Simulation summary

Calculations on Mg2Cd2SeTe3 (Pm) with LAK yield an E_form of -0.86 eV atom⁻¹. With vdW-DF2, we obtain for Ba2RhPdGa (P4/nmm, #129) (remark: doubtful: it includes the strain energy of another functional's geometry) an E_form of -0.71 eV atom⁻¹. Calculations on Mg2MnI3Br3 (P1) with LAK (remark: doubtful: it includes the strain energy of another functional's geometry) yield an E_form of -1.45 eV atom⁻¹. With r2SCAN meta-GGA, we obtain for ReB2-type tungsten diboride (P6_3/mmc, #194) an E_form of -0.36 eV atom⁻¹. Calculations on Cs2Ga2As2O (C2/m) with r2SCAN+D3(BJ) (remark: doubtful: it includes the strain energy of another functional's geometry) yield an E_form of -1.00 eV atom⁻¹. Calculations on NbW4S8Se2 (Cm, #8) with HSE06 hybrid DFT (remark: doubtful: it includes the strain energy of another functional's geometry) yield an E_form of -0.88 eV atom⁻¹. With r2SCAN+D3(BJ)-ATM, we obtain for Rb2MgCdF6 (Fm-3m) an E_form of -3.17 eV atom⁻¹. With HSE06 hybrid DFT, we obtain for PdTl2Cl6 (Fm-3m, #225) an E_form of -0.80 eV atom⁻¹. With BEEF-vdW, we obtain for LaScCu4 (P6/mmm, #191) an E_form of -0.24 eV atom⁻¹. Calculations on HfTiTa2Ge2 (I4mm, #107) with mBEEF (remark: doubtful: it includes the strain energy of another functional's geometry) yield an E_form of -0.54 eV atom⁻¹. Calculations on Y4ZnAl (P4/mmm, #123) with r2SCAN meta-GGA yield an E_form of -0.28 eV atom⁻¹. Calculations on ordered Zn0.25Hg0.75S (P6_3mc, #186) with DFT-LDA (remark: doubtful: it includes the strain energy of another functional's geometry) yield an E_form of -0.40 eV atom⁻¹.